tetragonal FeRh$_4$ZnPb$_2$ in P4/mmm / MACE-MPA-0 (machine-learned potential) / bulk modulus: 150 GPa
hexagonal Hf$_4$B$_2$GeZn in P$\bar{6}$m2 / DFT (r2SCAN) / density: 10.59 g/cm³ / mean distance to the nearest neighbour: 2.486 Å / lattice constant a: 3.409 Å / lattice constant c: 13.61 Å / mean distance from the B site to its 6 nearest neighbours: 2.355 Å